rSCAN gives PbCaHfSnO6 [F-43m] (remark: doubtful: it includes the strain energy of another functional's geometry) a formation energy per atom of -2.6 eV/atom. MACE-MPA-0 (machine-learned potential) predicts that BePbN2 [P-6m2] (remark: doubtful: it includes the strain energy of another functional's geometry) has a formation energy per atom of 1.2 eV/atom.